Calculated properties

| Compound | Symmetry | Case | Theory | Remark | Result |
|---|---|---|---|---|---|
| AgSbSn | I4mm, no. 107 | - | PBEsol+SOC | doubtful | average electron speed at the Fermi level 7.866 10⁵ m/s |
| Ba2CuIr | R3m, no. 160 | (0001)-plane biaxial strain: -1.5% | GGA-PBEsol | doubtful | average electron speed at the Fermi level 2.744 10⁵ m/s |
| platinum diantimonide | Fm-3m, no. 225 | - | HSE12s+SOC | doubtful | average electron speed at the Fermi level 6.848 10⁵ m/s |
| Ta3Ga | P4/mmm | - | HISS | doubtful | average electron speed at the Fermi level 3.726 10⁵ m/s |
| GeTi | Cmcm, no. 63 | - | GGA-PBEsol | doubtful | average electron speed at the Fermi level 2.679 10⁵ m/s |
| Sr2RhGa | R3m | - | r²SCAN | doubtful | average electron speed at the Fermi level 4.161 10⁵ m/s |
| NRu2Zr | Cmmm, no. 65 | - | HSE | doubtful | average electron speed at the Fermi level 4.091 10⁵ m/s |
| hcp palladium | - | - | TPSS | doubtful | average electron speed at the Fermi level 2.305 10⁵ m/s |
| L12 AgPd3 | - | (001)-plane biaxial strain: -2.25% | LDA | doubtful | average electron speed at the Fermi level 3.029 10⁵ m/s |
| C2HfNb | R-3m, no. 166 | ε_biax = +3% in the (11-20) plane, all other strains zero | GGA-PBEsol | - | average electron speed at the Fermi level 6.046 10⁵ m/s; ħω_p (directional average) 5.591 eV; directionally averaged resistivity–mean free path product 10.44 10⁻¹⁶ Ω m²; E_strained − E_unstrained 42.33 meV atom⁻¹; ⟨σ∥⟩ (tension positive) 18.30 GPa |
| GaInScZr | P4mm, no. 99 | - | HISS | doubtful | average electron speed at the Fermi level 4.349 10⁵ m/s |
| CaZnGe2 | R-3m | - | HSE | doubtful | average electron speed at the Fermi level 6.648 10⁵ m/s |